Computed values

| formula | symmetry | system | functional | result |
|---|---|---|---|---|
| Ti3GaC2 MAX phase | - | - | G0W0@r2SCAN | G0W0 quasiparticle lifetime of electrons 2 eV above the Fermi level 8.5 fs; electron IMFP at 2 eV (G0W0) 2.6 nm; electron IMFP at 5 eV (G0W0) 0.5 nm; inelastic lifetime τ of 2 eV holes in the G0W0 approximation 10.4 fs; inelastic mean free path (IMFP) of 2 eV holes from G₀W₀ 3.53 nm |
| Hf3 N4 Y1 | P63/mmc | - | G0W0@r2SCAN | G0W0 quasiparticle lifetime of electrons 2 eV above the Fermi level 6.5 fs; electron IMFP at 2 eV (G0W0) 4.1 nm; electron IMFP at 5 eV (G0W0) 0.8 nm; inelastic lifetime τ of 2 eV holes in the G0W0 approximation 4.6 fs; inelastic mean free path (IMFP) of 2 eV holes from G₀W₀ 3.27 nm |
| Ba1 Pd2 Sn1 | Pmmn | - | G0W0@r2SCAN | G0W0 quasiparticle lifetime of electrons 2 eV above the Fermi level 5.0 fs; electron IMFP at 2 eV (G0W0) 2.4 nm; electron IMFP at 5 eV (G0W0) 0.8 nm; inelastic lifetime τ of 2 eV holes in the G0W0 approximation 8.4 fs; inelastic mean free path (IMFP) of 2 eV holes from G₀W₀ 1.3 nm |
| Co1 Ga3 Sc1 | Pnma | start: r²SCAN | G0W0@r2SCAN | G0W0 quasiparticle lifetime of electrons 2 eV above the Fermi level 5.9 fs; electron IMFP at 2 eV (G0W0) 1.01 nm; inelastic lifetime τ of 2 eV holes in the G0W0 approximation 3.4 fs; inelastic mean free path (IMFP) of 2 eV holes from G₀W₀ 0.4 nm; electron IMFP at 5 eV (G0W0) 0.6 nm |
| Mo2 N1 Zr1 | P4/nmm | start: r²SCAN | G0W0@r2SCAN | G0W0 quasiparticle lifetime of electrons 2 eV above the Fermi level 15.3 fs; electron IMFP at 2 eV (G0W0) 5.3 nm; inelastic lifetime τ of 2 eV holes in the G0W0 approximation 6.1 fs; inelastic mean free path (IMFP) of 2 eV holes from G₀W₀ 1.96 nm; electron IMFP at 5 eV (G0W0) 1.0 nm |
| Ag1 Ga1 Pt2 | P4/mmm | - | G0W0@r2SCAN | G0W0 quasiparticle lifetime of electrons 2 eV above the Fermi level 15.4 fs; electron IMFP at 2 eV (G0W0) 16.2 nm; electron IMFP at 5 eV (G0W0) 3.8 nm; inelastic lifetime τ of 2 eV holes in the G0W0 approximation 14.1 fs; inelastic mean free path (IMFP) of 2 eV holes from G₀W₀ 4.38 nm |
| A15 triniobium aluminide | Pm-3n | start: r²SCAN | G0W0@r2SCAN | G0W0 quasiparticle lifetime of electrons 2 eV above the Fermi level 6.4 fs; electron IMFP at 2 eV (G0W0) 4.1 nm; inelastic lifetime τ of 2 eV holes in the G0W0 approximation 4.0 fs; inelastic mean free path (IMFP) of 2 eV holes from G₀W₀ 1.1 nm; electron IMFP at 5 eV (G0W0) 0.6 nm |
| Al1 Pd4 | I4/m | - | G0W0@r2SCAN | G0W0 quasiparticle lifetime of electrons 2 eV above the Fermi level 8.2 fs; electron IMFP at 2 eV (G0W0) 9.6 nm; electron IMFP at 5 eV (G0W0) 2.2 nm; inelastic lifetime τ of 2 eV holes in the G0W0 approximation 2.7 fs; inelastic mean free path (IMFP) of 2 eV holes from G₀W₀ 0.6 nm |